DFT results

amorphous ternary oxide containing indium and gallium in a mole ratio of 3 to 1, 54 In atoms, pristine, quenched model 5 by r2SCAN meta-GGA (remark: not checked against measurements; a learned potential made the glass) -> initial-state In 1s core-electron binding energy (CEBE) relative to the mean of all In atoms, averaged across the 16 with bonds to 5 O 0.06 eV, initial-state In 1s core-electron binding energy (CEBE) relative to the mean of all In atoms, averaged across the 34 with bonds to 6 O -0.03 eV, initial-state In 1s core-electron binding energy (CEBE) relative to the mean of all In atoms, averaged across the 3 with bonds to 7 O -0.09 eV